Computed values

* stack of α-In2Se3 (fourfold side down), α-In2Se3 (fourfold side up) and α-In2Se3 (fourfold side down) (bottom to top) in AbBcA BcAaB AbBcA stacking, stacking notation starts at the bottom, capitals mark anions: rev-vdW-DF2 with spin-orbit coupling (remark: not checked against measurements) valence band edge vs. the vacuum level above the top surface (at 0.38 of the way along Γ→K) -6.374 eV, layer-resolved VBM weight (layer 1, numbered bottom to top) 50 %, layer-resolved VBM weight (layer 2, numbered bottom to top) 50 %, layer-resolved VBM weight (layer 3, numbered bottom to top) 0.00 %, vacuum-aligned CBM at the Gamma point (top-side vacuum reference) -6.055 eV, CBM weight on layer 1 from the bottom 22 %
* AbA-BcB-CaC-AbA-BcB-CaC stacked 6-layer WS2, stacking notation starts at the bottom, capitals mark anions: DFT (LDA) (remark: not checked against measurements) valence-band maximum (VBM) vs. vacuum above the slab -5.395 eV, E_CBM − E_vac (top side) -4.585 eV
* 5-layer stack of BN in Ab Ca Ac Ca Ab stacking, stacking notation starts at the bottom, capitals mark anions: r2SCAN+rVV10 (remark: not checked against measurements) valence band edge vs. the vacuum level above the top surface (at 0.93 of the way along Γ→K) -5.978 eV, layer-resolved VBM weight (layer 1, numbered bottom to top) 2 %, layer-resolved VBM weight (layer 2, numbered bottom to top) 26 %, layer-resolved VBM weight (layer 3, numbered bottom to top) 43 %, layer-resolved VBM weight (layer 4, numbered bottom to top) 26 %, layer-resolved VBM weight (layer 5, numbered bottom to top) 2 %
* two-dimensional SnSe monolayer with the SnS-type lattice, uniaxial strain ε = +2% (zigzag), other in-plane axis fixed, optimized from a polar initial guess: PBEsol with spin-orbit coupling (remark: not checked against measurements; the polar form is unstable; another form is lower than the polar one) valence band edge vs. the vacuum level above the top surface (at 0.84 of the way along Γ→Y) -4.226 eV, conduction band minimum relative to the vacuum above (at 0.84 of the way from Γ to X) -3.686 eV
* a 5-layer stack of InSe in AbbA BccB CaaC AbbA BccB stacking, sites lettered from the bottom, anions in capitals: optB86b-vdW (remark: not checked against measurements) valence-band maximum (VBM) vs. vacuum above the slab -5.572 eV, E_CBM − E_vac (top side) -4.975 eV
* 6-layer stack of H-MoTe2 in AbA BcB CaC AbA BcB CaC stacking, stacking notation starts at the bottom, capitals mark anions: optB86b-vdW (remark: not checked against measurements) valence-band maximum (VBM) vs. vacuum above the slab -5.031 eV, E_CBM − E_vac (top side) -4.310 eV
* antiparallel HfS2 homobilayer with the stacking sequence AbC AcB, stacking notation starts at the bottom, capitals mark anions: rev-vdW-DF2 with spin-orbit coupling (remark: not checked against measurements) Ev(Γ) vs. top-surface vacuum level -6.387 eV, layer-resolved VBM weight (layer 1, numbered bottom to top) 73 %, layer-resolved VBM weight (layer 2, numbered bottom to top) 27 %, EC(M) − E_vac,top -5.351 eV, CBM weight on layer 1 from the bottom 12 %, CBM weight on layer 2 from the bottom 88 %
* HfS2/CuInP2S6 heterostructure (monolayer on polar monolayer), HfS2 on the polar layer's Cu-free face, √3×√3 on 1×1 cells twisted by 30°, polar layer strained to fit with its dipole pointing away from the interface: r2SCAN+rVV10 (remark: not checked against measurements) valence band maximum relative to the vacuum above (at K in the supercell's folded zone) -6.672 eV, layer-resolved VBM weight (layer 1, numbered bottom to top) 99 %, layer-resolved VBM weight (layer 2, numbered bottom to top) 1 %, conduction band minimum relative to the vacuum above (at M in the supercell's folded zone) -5.120 eV, CBM weight on layer 1 from the bottom 1 %, CBM weight on layer 2 from the bottom 99 %
* stack of MoS2, WS2 and WS2 (bottom to top) in AbA BcB AbA stacking, stacking written from the bottom layer up, anion sites capitalized, lattice mismatch fully accommodated by strain: rev-vdW-DF2 (remark: not checked against measurements) valence-band maximum (VBM) vs. vacuum above the slab -5.406 eV, E_CBM − E_vac (top side) -4.396 eV
* a 4-layer stack of MoS2 in AbA BcB CbC BcB stacking, sites lettered from the bottom, anions in capitals: rev-vdW-DF2 with spin-orbit coupling (remark: not checked against measurements) Ev(Γ) vs. top-surface vacuum level -5.568 eV, layer-resolved VBM weight (layer 1, numbered bottom to top) 10 %, layer-resolved VBM weight (layer 2, numbered bottom to top) 41 %, layer-resolved VBM weight (layer 3, numbered bottom to top) 40 %, layer-resolved VBM weight (layer 4, numbered bottom to top) 10 %, energy of the conduction band bottom at 0.53 of the Γ-to-K line with the top-side vacuum level set to zero -4.595 eV
* monolayer MoS2 on a polar monolayer of α-In2Se3, √7×√7 on 2×2 cells, rotated by 19°, the polar layer strained to fit, the polar layer's dipole towards MoS2, which lies on its fourfold side: rev-vdW-DF2 with spin-orbit coupling (remark: not checked against measurements) valence band maximum relative to the vacuum above (at 0.73 of the way from Γ to M in the supercell's folded zone) -5.551 eV, layer-resolved VBM weight (layer 1, numbered bottom to top) 100 %, layer-resolved VBM weight (layer 2, numbered bottom to top) 0.00 %, E_CBM − E_vac (top-side vacuum, Γ of the supercell BZ) -4.787 eV, CBM weight on layer 1 from the bottom 89 %, CBM weight on layer 2 from the bottom 11 %
* bilayer of α-In2Se3-type Ga2S3 (fourfold side down) on α-In2Se3-type Ga2S3 (fourfold side up) in AcBbA BaAcB stacking, stacking notation starts at the bottom, capitals mark anions: HSE06 on r2SCAN+rVV10 geometries (remark: not checked against measurements) vacuum-aligned VBM (top-side vacuum, at fractional distance 0.31 from Γ to M) -7.506 eV, layer-resolved VBM weight (layer 1, numbered bottom to top) 50 %, layer-resolved VBM weight (layer 2, numbered bottom to top) 50 %, vacuum-aligned CBM at the Gamma point (top-side vacuum reference) -4.853 eV, CBM weight on layer 1 from the bottom 50 %, CBM weight on layer 2 from the bottom 50 %
* few-layer WSe2 (5 layers, stacking order AbA-BcB-AbA-CaC-AcA), stacking notation starts at the bottom, capitals mark anions: r2SCAN+rVV10 (remark: not checked against measurements) Ev(Γ) vs. top-surface vacuum level -5.009 eV, layer-resolved VBM weight (layer 1, numbered bottom to top) 10 %, layer-resolved VBM weight (layer 2, numbered bottom to top) 41 %, layer-resolved VBM weight (layer 3, numbered bottom to top) 35 %, layer-resolved VBM weight (layer 4, numbered bottom to top) 12 %, layer-resolved VBM weight (layer 5, numbered bottom to top) 2 %
* a bilayer of MoSSe (Se-Mo-S from the bottom) on MoSSe (S-Mo-Se from the bottom) in AbA BaB stacking, sites lettered from the bottom, anions in capitals: HSE06 on r2SCAN+rVV10 geometries (remark: not checked against measurements) Ev(Γ) vs. top-surface vacuum level -6.290 eV, layer-resolved VBM weight (layer 1, numbered bottom to top) 50 %, layer-resolved VBM weight (layer 2, numbered bottom to top) 50 %, energy of the conduction band bottom at 0.55 of the Γ-to-K line with the top-side vacuum level set to zero -4.431 eV, CBM weight on layer 1 from the bottom 50 %, CBM weight on layer 2 from the bottom 50 %
* trilayer MoSe2–WSe2–WSe2 stacked AbA–CaC–AbA from the bottom up, stacking written from the bottom layer up, anion sites capitalized, lattice mismatch fully accommodated by strain: rev-vdW-DF2 with spin-orbit coupling (remark: not checked against measurements) E_VBM(K) − E_vac (top side) -5.083 eV, layer-resolved VBM weight (layer 1, numbered bottom to top) 0.00 %, layer-resolved VBM weight (layer 2, numbered bottom to top) 1 %, layer-resolved VBM weight (layer 3, numbered bottom to top) 99 %, energy of the conduction band bottom at 0.56 of the Γ-to-K line with the top-side vacuum level set to zero -4.144 eV, CBM weight on layer 1 from the bottom 38 %
* 3-layer stack of MoSi2N4 in AbBcBbA BcCaCcB CaAbAaC stacking, stacking notation starts at the bottom, capitals mark anions: optB86b-vdW (remark: not checked against measurements) valence-band maximum (VBM) vs. vacuum above the slab -5.253 eV, E_CBM − E_vac (top side) -3.790 eV
* 2L WSi2N4 (parallel, AbBcBbA BcCaCcB), stacking notation starts at the bottom, capitals mark anions: DFT (LDA) (remark: not checked against measurements) valence-band maximum (VBM) vs. vacuum above the slab -5.196 eV, E_CBM − E_vac (top side) -3.278 eV
* MoSSe/WSe2 heterobilayer with AbA CbC stacking (top layer S-Mo-Se from the bottom up), stacking written from the bottom layer up, anion sites capitalized, lattice mismatch fully accommodated by strain: rev-vdW-DF2 with spin-orbit coupling (remark: not checked against measurements) E_VBM(K) − E_vac (top side) -4.469 eV, layer-resolved VBM weight (layer 1, numbered bottom to top) 99 %, layer-resolved VBM weight (layer 2, numbered bottom to top) 1 %, conduction band edge at K with respect to the vacuum level above the slab -4.025 eV, CBM weight on layer 1 from the bottom 0.00 %, CBM weight on layer 2 from the bottom 100 %
* a stack of α-In2Se3-type In2S3 (fourfold side down), α-In2Se3-type In2S3 (fourfold side up) and α-In2Se3-type In2S3 (fourfold side down) (bottom to top) in AbBcA BaCcB CaAbC stacking, sites lettered from the bottom, anions in capitals: DFT (LDA) (remark: not checked against measurements) valence-band maximum (VBM) vs. vacuum above the slab -7.000 eV, E_CBM − E_vac (top side) -6.270 eV
* antiparallel HfSe2 homobilayer with the stacking sequence AbC AcB, under 1 GPa of vertical compressive stress, atomic planes lettered upward, capitals mark anions: rev-vdW-DF2 with spin-orbit coupling (remark: not checked against measurements) Ev(Γ) vs. top-surface vacuum level -5.386 eV, layer-resolved VBM weight (layer 1, numbered bottom to top) 76 %, layer-resolved VBM weight (layer 2, numbered bottom to top) 24 %, EC(M) − E_vac,top -5.164 eV, CBM weight on layer 1 from the bottom 6 %, CBM weight on layer 2 from the bottom 94 %
* 5-layer stack of GaSe in AbbA BccB CaaC AbbA BccB stacking, stacking notation starts at the bottom, capitals mark anions: optB86b-vdW (remark: not checked against measurements) valence-band maximum (VBM) vs. vacuum above the slab -5.386 eV, E_CBM − E_vac (top side) -4.355 eV
* 3-layer MoSe2 slab with the stacking sequence AbA-CaC-AbA, stacking notation starts at the bottom, capitals mark anions: HSE06 on r2SCAN+rVV10 geometries (remark: not checked against measurements) Ev(Γ) vs. top-surface vacuum level -5.506 eV, layer-resolved VBM weight (layer 1, numbered bottom to top) 22 %, layer-resolved VBM weight (layer 2, numbered bottom to top) 57 %, layer-resolved VBM weight (layer 3, numbered bottom to top) 22 %, energy of the conduction band bottom at 0.56 of the Γ-to-K line with the top-side vacuum level set to zero -3.879 eV, CBM weight on layer 1 from the bottom 23 %
* antiparallel PtSe2 homobilayer with the stacking sequence AbC AcB, biaxially strained by -4%, stacking written from the bottom layer up, anion sites capitalized: optB86b-vdW (remark: not checked against measurements) valence-band maximum (VBM) vs. vacuum above the slab -5.252 eV, E_CBM − E_vac (top side) -4.628 eV
* stack of α-In2Se3-type Ga2Se3 (fourfold side up), α-In2Se3-type Ga2Se3 (fourfold side up) and α-In2Se3-type Ga2Se3 (fourfold side down) (bottom to top) in AcBbA BaCcB CaAbC stacking, stacking notation starts at the bottom, capitals mark anions: HSE06 on r2SCAN+rVV10 geometries (remark: not checked against measurements) vacuum-aligned VBM (top-side vacuum, at fractional distance 0.32 from Γ to M) -5.344 eV, layer-resolved VBM weight (layer 1, numbered bottom to top) 100 %, layer-resolved VBM weight (layer 2, numbered bottom to top) 0.00 %, layer-resolved VBM weight (layer 3, numbered bottom to top) 0.00 %, vacuum-aligned CBM at the Gamma point (top-side vacuum reference) -4.951 eV, CBM weight on layer 1 from the bottom 2 %
* a bilayer of H-WSTe (Te-W-S from the bottom) on MoSe2 in AbA BcB stacking, sites lettered from the bottom, anions in capitals, strained to a common lattice: optB86b-vdW (remark: not checked against measurements) valence-band maximum (VBM) vs. vacuum above the slab -5.971 eV, E_CBM − E_vac (top side) -5.346 eV
* AbbA BcA stacking configuration of the parallel SnSe2-on-GaSe bilayer, stacking written from the bottom layer up, anion sites capitalized, lattice mismatch fully accommodated by strain: optB86b-vdW (remark: not checked against measurements) valence-band maximum (VBM) vs. vacuum above the slab -5.883 eV, E_CBM − E_vac (top side) -5.355 eV
* SnS-structured SnS in the monolayer limit, relaxed from an initially polar configuration at a biaxial strain of -4%: PBEsol with spin-orbit coupling (remark: not checked against measurements; it has no polar well) valence band maximum relative to the vacuum above (at 0.71 of the way from Γ to X) -4.421 eV, vacuum-aligned CBM at the Gamma point (top-side vacuum reference) -3.279 eV
* parallel heterobilayer of HfS2 on GaS with AbbA CaB stacking, stacking written from the bottom layer up, anion sites capitalized, lattice mismatch fully accommodated by strain: HSE06 on r2SCAN+rVV10 geometries (remark: not checked against measurements) valence band edge vs. the vacuum level above the top surface (at 0.20 of the way along Γ→K) -6.631 eV, layer-resolved VBM weight (layer 1, numbered bottom to top) 89 %, layer-resolved VBM weight (layer 2, numbered bottom to top) 11 %, EC(M) − E_vac,top -4.977 eV, CBM weight on layer 1 from the bottom 0.00 %, CBM weight on layer 2 from the bottom 100 %
* van der Waals heterostructure of monolayer WSe2 on polar monolayer In2S3 (α-In2Se3 structure), 2×2 overlayer on a (√3×√3)R30° polar substrate strained to fit, tetrahedral side up, substrate P↑ (toward WSe2): HSE06 on r2SCAN+rVV10 geometries (remark: not checked against measurements) valence band maximum relative to the vacuum above (at K in the supercell's folded zone) -5.488 eV, layer-resolved VBM weight (layer 1, numbered bottom to top) 0.00 %, layer-resolved VBM weight (layer 2, numbered bottom to top) 100 %, E_CBM − E_vac (top-side vacuum, Γ of the supercell BZ) -3.736 eV, CBM weight on layer 1 from the bottom 95 %, CBM weight on layer 2 from the bottom 5 %
* monolayer SnS2 on a polar monolayer of α-In2Se3-type Ga2S3, 1×1 on 1×1 cells, the polar layer strained to fit, the polar layer's dipole away from SnS2, which lies on its sixfold side: rev-vdW-DF2 (remark: not checked against measurements) valence-band maximum (VBM) vs. vacuum above the slab -6.941 eV, E_CBM − E_vac (top side) -5.543 eV
* antiparallel bilayer of boron phosphide on MoS2 in AbA Cb stacking, stacking written from the bottom layer up, anion sites capitalized, lattice mismatch fully accommodated by strain: DFT (LDA) (remark: not checked against measurements) valence-band maximum (VBM) vs. vacuum above the slab -5.333 eV, E_CBM − E_vac (top side) -4.538 eV
* a parallel bilayer of CdI2-type CaCl2 on InSe in AbbA BcA stacking, sites lettered from the bottom, anions in capitals, strained to a common lattice: DFT (LDA) (remark: not checked against measurements) valence-band maximum (VBM) vs. vacuum above the slab -6.010 eV, E_CBM − E_vac (top side) -4.347 eV